Simulation summary

Task: estimate the PBEsol result for NiSnF6 [R-3, #148] (-3% uniaxial strain along [0001], other dimensions held) (remark: without LO-TO splitting).
Answer: highest optical phonon frequency at Γ 581 cm-1

Task: estimate the PBEsol result for Mg2NiZn [Fm-3m, #225] (remark: without LO-TO splitting).
Answer: highest optical phonon frequency at Γ 287 cm-1

Q: What does PBEsol give for LiSrP [R-3m, #166] (remark: without LO-TO splitting)?
A: The highest optical phonon frequency at Γ is 428 cm-1.

Q: What does r²SCAN+D3(BJ) give for TiTe2 [P63mc] (+4.5% biaxial strain in the (0001) plane) (remark: without LO-TO splitting)?
A: The highest optical phonon frequency at Γ is 253 cm-1.

Q: What does PBEsol give for BaZnBO3F [P-6, #174] (remark: without LO-TO splitting)?
A: The highest optical phonon frequency at Γ is 1240 cm-1.

Q: What does PBEsol give for NaLuS2 [R-3m, #166] (-3% biaxial strain in the (0001) plane) (remark: without LO-TO splitting)?
A: The highest optical phonon frequency at Γ is 299 cm-1.

Q: What does HSE06 give for NaNbO3 [P4mm, #99] (remark: without LO-TO splitting)?
A: The highest optical phonon frequency at Γ is 690 cm-1.

Q: What does PBEsol give for BaThF6 [Fm-3m, #225] (remark: without LO-TO splitting)?
A: The highest optical phonon frequency at Γ is 548 cm-1.

Task: estimate the PBEsol result for LiSb3O4F2 [Amm2] (remark: without LO-TO splitting).
Answer: highest optical phonon frequency at Γ 649 cm-1

Q: What does PBEsol give for Ca2TeH2 [I4/mmm, #139] (remark: without LO-TO splitting)?
A: The highest optical phonon frequency at Γ is 960 cm-1.

Q: What does r²SCAN give for SrSb2HfO6 [R3] (remark: without LO-TO splitting)?
A: The highest optical phonon frequency at Γ is 723 cm-1.

Q: What does r²SCAN give for NaPtPS4 [I4/mcm, #140] (at 1 GPa) (remark: without LO-TO splitting)?
A: The highest optical phonon frequency at Γ is 579 cm-1.